Computed values

compound & symmetry & system & functional & remark & result \\
\hline
α-In$_{2}$Se$_{3}$-type Ga$_{2}$S$_{3}$ monolayer & - & uniform polarization reversal at fixed lattice & DFT-r2SCAN & not checked against measurements & switching barrier 75.21 meV per 5-atom cell \\
loss of CO from Fe(CO)$_{4}$(NH$_{3}$) to give Fe(CO)$_{3}$(NH$_{3}$) in the gas phase & - & - & B2GP-PLYP-D3(BJ)//ωB97X-D3(BJ) & not checked against measurements; the double hybrid and the other functionals disagree; spin-contaminated & BDE at 0 K 3.09 eV \\
half-Heusler MgPdSb & - & - & r2SCAN + SOC & not checked against measurements & ballistic conductance per unit area across the (001) plane 0.621 ×10¹⁵ S/m²; ballistic conductance per unit area across the (110) plane 0.619 ×10¹⁵ S/m²; ballistic conductance per unit area across the (111) plane 0.656 ×10¹⁵ S/m²; ⟨G/A⟩ in the ballistic limit, averaged over all plane normals 0.633 ×10¹⁵ S/m² \\
α-quartz SiO2 & P3221 & Os on Si's site, net spin 3 μB at charge -1 and 2 μB at charge -2, in a metastable form at charge -1 & HISS & such values missed their lab check & photoluminescence linewidth at 0 K for recombination of a conduction-band electron with the defect in charge state -1 0.52 eV; spectral width of the emission at T = 0 K (h⁺ capture, initial q = -2) 0.54 eV \\